| Crystal | System | Functional | Remark | Result |
|---|---|---|---|---|
| pristine Cu(110) | reaction Ru(tmm)(CO)3 → Ru(tmm)(CO)2* + CO* (Ru(tmm)(CO)3 = tricarbonyl(trimethylenemethane)ruthenium) at a full inhibitor layer of aniline (bound by aniline → C6H6N* + ½ H2; 3.7 per nm²), in-plane cell area 1.08 nm² | optB88-vdW//r²SCAN+rVV10 | not checked against measurements | reaction energy to the adsorbed products, relative to the separated reactants -0.18 eV |
| amorphous HfO2 with 6.7 OH per nm² | reaction Hf(NMe2)4 → HfC8H24N4(H)* (in which the surface's O-H bond parts, with what it took from the surface in brackets; Hf(NMe2)4 = tetrakis(dimethylamido)hafnium) at a full inhibitor layer of (dimethylamino)dimethyl(3,3,3-trifluoropropyl)silane (bound by SiMe2(C2H4CF3)(NMe2) + H* → SiC5H10F3* + C2H7N; 1.7 per nm²), 1.19 nm² cell | HSE06-D3(BJ)//r²SCAN+rVV10 | not checked against measurements; a product has no bond to the surface, and might desorb; one patch of a glass that a learned potential made | reaction energy to the adsorbed products, relative to the separated reactants -0.25 eV |
| clean (100) surface of TiN | reaction C4H7O2* → C4H7O* + O* at a full inhibitor layer of butanoic acid (bound by nPrCOOH → C4H7O2* + ½ H2; 5.6 per nm²), in-plane cell area 1.78 nm² | rev-vdW-DF2//r²SCAN+rVV10 | r2SCAN+rVV10 missed its lab check on layers' densities and losses; the products may lie far above their lowest places | reaction energy ΔE, products in the adsorbed state 2.20 eV |
| OCH$_{3}$-terminated α-cristobalite SiO$_{2}$(101) (4.9 OCH$_{3}$/nm²) | reaction OMe* + MoOCl4 → MoOCl4(OMe)* (bound by one of its O in the place of that OMe), in-plane cell area 1.63 nm² | optB88-vdW//r²SCAN+rVV10 | not checked against measurements | reaction energy to the adsorbed products, relative to the separated reactants -0.60 eV |